rhombohedral discandium carbide (Sc$_2$C) (R$\bar{3}$m) | r2SCAN meta-GGA | volume 17.8 Å^3/atom